Q: What does r2SCAN give for H10Mg3Na4 (I4/mmm)?
A: The me* in the ab plane is 0.39 m₀.